Crystal & System & Method & Remark & out-of-plane IR intensity per cell [km/mol] \\
\hline
hydroxylated α-Al₂O₃(0001) surface with 15.3 bridging OH groups per nm² & band of the skeletal bend at Al bonded to six O (mixed with the Hf-O stretch of O bonded to two Al and Hf; Al-O stretch of O bonded to two Al and Hf; one mode per cell) at the reacting site after the step O-H* + HfCl4 → O-HfCl3* + HCl, in-plane cell area of 1.4 nm² & r2SCAN+rVV10 & not checked against measurements; the product may have lower forms & 120 \\